Calculated properties

[r2SCAN+rVV10] hydrogenated amorphous silicon, with 10% H (modelled as H12Si108), reaction Si-Si + CH3OH → Si-OCH3 + H-Si of one molecule with one Si-Si bond, at one 2.47 Å bond picked for a low transition state, with the attacked Si bonded to 4 Si, and the leaving Si to 4 Si at angles of 102°, 104° and 135° to the bond, at the transition state (remark: a learned potential made the glass; other bonds change too; the highest of 3 saddles): imag. freq. (rest of host fixed) = 1197 cm-1, distance of the leaving Si from the Si under attack = 2.49 Å, interatomic distance from the attacked Si center to the O of the reacting molecule = 3.04 Å, separation of the migrating hydrogen from the molecule-derived oxygen = 1.45 Å, distance between the leaving Si and the transferred H = 2.90 Å
[r2SCAN+rVV10] organosilicate glass (SiCOH) with CH2 as a quarter of its bridges (modelled as Si32C16O48H32), reaction Si-C + CH3OH → Si-OCH3 + H-C of one molecule with one Si-C bond, at one 1.88 Å bond picked as typical, with the attacked Si bonded to 2 O and 2 C, and the leaving C to 2 H and 2 Si at angles of 107°, 108° and 118° to the bond, at the transition state (remark: the glass is a bond-switching model): imag. freq. (rest of host fixed) = 1045 cm-1, leaving-group distance d(Si–C_lg) at the attacked Si = 2.18 Å, interatomic distance from the attacked Si center to the O of the reacting molecule = 1.86 Å, separation of the migrating hydrogen from the molecule-derived oxygen = 1.19 Å, distance between the leaving C and the transferred H = 1.36 Å